Calculated properties

| Crystal | System | Theory | Remark | ¹⁷O quadrupolar coupling constant C_Q [MHz] |
|---|---|---|---|---|
| underdense amorphous InGaZnO4 of density 5.53 g/cm³ | O atom (bonded to 1 In, 2 Ga and 1 Zn; 2.93 Å from the defect) at an O vacancy holding two H (charge 0; as two H on metals; the missing O was bonded to 1 In and 2 Ga; nearest metals Ga at 1.6 Å, In at 2.2 Å, Ga at 2.5 Å, Zn at 2.9 Å and Ga at 3.6 Å) | LAK on r2SCAN geometries | such values missed their lab check; a learned potential made the glass | 2.28 |